[r²SCAN+rVV10] t-phase Hf₀.₅Zr₀.₅O₂ (P42/nmc) with 9.38% Cd (cation-site basis) and 4.69% compensating O vacancies (O-site basis), stress-free, one quasi-random Zr15Hf14Cd3O61 cell (remark: the tetragonal cell is distorted, and is tetragonal only on average): effective coordination number of O = 3.5, mean bond length of O = 2.153 Å
[r²SCAN+rVV10] O-deficient, Gd-doped monoclinic Hf₀.₅Zr₀.₅O₂ (P21/c), 6.25% of cation sites holding Gd and 1.56% of O sites empty for charge neutrality, clamped to the polar phase's (001) plane at -3% biaxial strain, in its own lowest orientation, one quasi-random Hf15Zr15Gd2O63 cell: effective coordination number of O = 3.3, mean bond length of O = 2.109 Å
[r²SCAN+rVV10] O-deficient, Ni-doped monoclinic Hf₀.₅Zr₀.₅O₂ (P21/c), 6.25% of cation sites holding Ni and 3.12% of O sites empty for charge neutrality, stress-free, one quasi-random Hf15Zr15Ni2O62 cell: effective coordination number of O = 3.4, mean bond length of O = 2.124 Å
[r²SCAN+rVV10] polar orthorhombic Hf₀.₅Zr₀.₅O₂ (space group 29) with a cation-site Ti fraction of 6.25%, clamped to the polar phase's (001) plane at 0% biaxial strain, in its own lowest orientation, one quasi-random Hf15Zr15Ti2O64 cell: effective coordination number of O = 3.4, mean bond length of O = 2.126 Å
[r²SCAN+rVV10] magnesium and niobium co-doped ZrO₂, monoclinic P21/c polymorph, 3.12% and 6.25% of cation sites respectively, stress-free, one quasi-random Zr29Nb2MgO64 cell: effective coordination number of O = 3.4, mean bond length of O = 2.133 Å
[r²SCAN+rVV10] t-phase Hf₀.₅Zr₀.₅O₂ (P42/nmc) with 3.12% Be (cation-site basis) and 1.56% compensating O vacancies (O-site basis), clamped to the polar phase's (001) plane at 0% biaxial strain, in its own lowest orientation, one quasi-random Zr16Hf15BeO63 cell (remark: the tetragonal cell is distorted, and is tetragonal only on average): effective coordination number of O = 3.1, mean bond length of O = 2.107 Å
[r²SCAN+rVV10] polar orthorhombic (Pca21) Hf₀.₅Zr₀.₅O₂ with La on 6.25% of the cation sites and compensating vacancies on 1.56% of the O sites, (001) film at +2% biaxial strain, one quasi-random Hf15Zr15La2O63 cell: effective coordination number of O = 3.2, mean bond length of O = 2.152 Å
[r²SCAN+rVV10] polar orthorhombic (Pca21) Hf0.5Zr0.5O2 with Ge on 6.25% of the cation sites, clamped to the polar phase's (111) plane at -1% biaxial strain, in its own lowest orientation, one quasi-random Hf15Zr15Ge2O64 cell: effective coordination number of O = 3.2, mean bond length of O = 2.104 Å
[r²SCAN+rVV10] antipolar Pbca phase of Hf₀.₅Zr₀.₅O₂ with Ca substituted on 3.12% of the cation sites and 1.56% of the O sites vacant for charge compensation, clamped to the polar phase's (001) plane at 0% biaxial strain, in its own lowest orientation, one quasi-random Zr16Hf15CaO63 cell: effective coordination number of O = 3.4, mean bond length of O = 2.141 Å
[r²SCAN+rVV10] tetragonal (P42/nmc) ZrO₂ co-doped with 12.5 at.% Lu and 12.5 at.% Nb (cation basis), stress-free, one quasi-random Zr24Lu4Nb4O64 cell: effective coordination number of O = 3.1, mean bond length of O = 2.130 Å
[r²SCAN+rVV10] antipolar orthorhombic ZrO₂ (Pbca) with 6.25 cat.% La, 3.12 cat.% Ti and charge-compensating oxygen vacancies (1.56% of O sites), stress-free, one quasi-random Zr29La2TiO63 cell: effective coordination number of O = 3.3, mean bond length of O = 2.145 Å
[r²SCAN+rVV10] polar orthorhombic (Pca21) Hf₀.₅Zr₀.₅O₂ with Mn on 9.38% of the cation sites and compensating vacancies on 4.69% of the O sites, stress-free, one quasi-random Zr15Hf14Mn3O61 cell: effective coordination number of O = 3.4, mean bond length of O = 2.131 Å
[r²SCAN+rVV10] tetragonal (P42/nmc) ZrO₂ co-doped with 6.25 at.% La and 6.25 at.% Nb (cation basis), stress-free, one quasi-random Zr28La2Nb2O64 cell: effective coordination number of O = 3.2, mean bond length of O = 2.145 Å
[r²SCAN+rVV10] lanthanum and tungsten co-doped HfO₂, monoclinic P21/c polymorph, 6.25% and 3.12% of cation sites respectively, stress-free, one quasi-random Hf29La2WO64 cell: effective coordination number of O = 3.3, mean bond length of O = 2.127 Å
[r²SCAN+rVV10] O-deficient Ca-doped monoclinic Hf₀.₅Zr₀.₅O₂ (P21/c), 3.12% of cations replaced by Ca, 1.56% of O sites vacant to balance the dopant and 1.56% more vacant and uncompensated, stress-free, one quasi-random Zr16Hf15CaO62 cell: effective coordination number of O = 3.4, mean bond length of O = 2.133 Å
[r²SCAN+rVV10] t-phase Hf₀.₅Zr₀.₅O₂ (P42/nmc) with 6.25% Mg (cation-site basis) and 3.12% compensating O vacancies (O-site basis), clamped to the polar phase's (111) plane at +2% biaxial strain, in its own lowest orientation, one quasi-random Hf15Zr15Mg2O62 cell (remark: the tetragonal cell is distorted, and is tetragonal only on average): effective coordination number of O = 3.4, mean bond length of O = 2.145 Å